DFT results

HNi (space group Fm-3m, No. 225) by DFT (r2SCAN) -> nickel 3d occupation number per atom 8.9, barycentre of the filled part of the Ni 3d band referenced to the Fermi energy -1.92 eV, hydrogen 1s occupation number per atom 1.2, barycentre of the filled part of the H 1s band referenced to the Fermi energy -8.06 eV
BrCl2HgRb (space group Cmcm, No. 63) by r²SCAN+rVV10 -> chlorine 3p occupation number per atom 5.6, VBM-referenced center of mass of the occupied Cl 3p partial DOS -2.08 eV
KCdMnCl6 (space group C2/c) by r²SCAN+U+rVV10 -> potassium 3p occupation number per atom 6.0, VBM-referenced center of mass of the occupied K 3p partial DOS -11.63 eV, cadmium 4d occupation number per atom 10, VBM-referenced center of mass of the occupied Cd 4d partial DOS -6.85 eV, manganese 3d occupation number per atom 5.0, VBM-referenced center of mass of the occupied Mn 3d partial DOS -3.72 eV
P4Pd4TiZr2 (space group Pm, No. 6) by DFT (r2SCAN) -> zirconium 4d occupation number per atom 3.1, barycentre of the filled part of the Zr 4d band referenced to the Fermi energy -3.16 eV, titanium 3d occupation number per atom 2.9, barycentre of the filled part of the Ti 3d band referenced to the Fermi energy -2.35 eV, palladium 4d occupation number per atom 9.2, barycentre of the filled part of the Pd 4d band referenced to the Fermi energy -4.00 eV
Nb2TaTe6 (space group Cm, No. 8) by r²SCAN+rVV10 -> tantalum 5d occupation number per atom 4.1, barycentre of the filled part of the Ta 5d band referenced to the Fermi energy -2.61 eV, niobium 4d occupation number per atom 4.4, barycentre of the filled part of the Nb 4d band referenced to the Fermi energy -2.34 eV, tellurium 5s occupation number per atom 1.8, barycentre of the filled part of the Te 5s band referenced to the Fermi energy -11.38 eV
La12MgNi5 (space group Immm, No. 71) by DFT (r2SCAN) -> lanthanum 5d occupation number per atom 2.3, barycentre of the filled part of the La 5d band referenced to the Fermi energy -1.43 eV, lanthanum 4f occupation number per atom 0.1, barycentre of the filled part of the La 4f band referenced to the Fermi energy -1.35 eV, nickel 3d occupation number per atom 8.8, barycentre of the filled part of the Ni 3d band referenced to the Fermi energy -2.14 eV
C2CsO6Sc (space group C2/c, No. 15) by DFT (r2SCAN) -> oxygen 2p occupation number per atom 4.8, VBM-referenced center of mass of the occupied O 2p partial DOS -3.13 eV
Au2Ge2La5 (space group Cmce, No. 64) by DFT (r2SCAN) -> germanium 4s occupation number per atom 1.4, barycentre of the filled part of the Ge 4s band referenced to the Fermi energy -7.90 eV, germanium 4p occupation number per atom 2.9, barycentre of the filled part of the Ge 4p band referenced to the Fermi energy -1.79 eV